Computed values

Ti3PbO7 [P2_1/m], Sc substituting for Ti (site 3 of 3), 1 out of 12 | hybrid DFT (HSE06) (remark: doubtful) | net spin magnetic moment per cell: 0.000 Bohr magnetons | maximum local spin moment: 0.000 Bohr magnetons
1T-TiSSe | r2SCAN+D3(BJ) | V/N: 20 Å³/atom
Cs2Cd2Br5Cl [I4/mmm] | DFT (r2SCAN) | density ρ: 4.622 g/cm³ | mean distance to the closest neighbouring atom: 2.952 Å | lattice constant a: 7.843 Å | c: 10.81 Å | average bond length from Cl to its 2 closest atoms: 2.639 Å | average bond length from Br to its 2 closest atoms: 2.772 Å
Al5AuPtSr [Imm2], (100) face, 10.3 Å thick film | DFT (PBEsol) | surface energy σ: 1.3 J/m2
InNa4Br5 [I4/m], (100) face, 9.6 Å thick film | DFT-LDA | electron affinity (EA): 2.4 eV
FeAcNaH6 [P3m1], neutral Na vacancy defect, 54-site supercell | DFT (PBEsol) | computed largest Eg near the Fermi energy: 0.587 eV | computed energy gap between occupied and unoccupied states: 0.000 eV
ScNaK2F6, (100)-cut slab, thickness ≈ 12 Å, Br substituted for the outermost F | HISS | computed min. direct gap: 5.763 eV
Sn5Mg2 [P4/mbm] | OFR2 (remark: doubtful) | density of states within about 0.4 eV of the Fermi energy: 0.455 states/eV per atom
HgCu2GeSTe3 [Cm], (010) face, 4.2 Å thick film | PET-MAD-S 1.6 (machine-learned potential) | surface energy σ: 0.4 J/m2
MnRb2F5 [P4/mmm], neutral Mn vacancy defect, supercell size: 32 atoms, reference: pure elements | DFT (r2SCAN) | ΔEf: 8.9 eV
cubic Laves phase ThMg2, Er substituting for Th, 1 out of 8 | DFT (PBEsol) | lattice constant a: 8.467 Å | mean distance between the dopant and its 16 nearest neighbours: 3.559 Å | change in average atomic volume: 0.245 %
LaPSe [Pnma], (110) face, 10.3 Å thick film | TASK | computed min. direct gap: 1.110 eV
Sn2Mo2S7Te [Cm], Se substituting for S (site 4 of 5), 1 in 28 | optB88-vdW (remark: doubtful: it includes the strain energy of another functional's geometry) | substitution energy: 0.5 eV
Ba2H3I [P-3m1], (11-20) face, 4.4 Å thick film | DFT (PBEsol) | computed min. direct gap: 2.970 eV
MoP [P-6m2], Ru substituting for Mo, 1 in 27 | r2SCAN+SOC (remark: doubtful) | substitution energy: 0.9 eV
SnN2 [Pa-3], (001) surface, 5.1 Å film | HSE12s | electron affinity (EA): 3.5 eV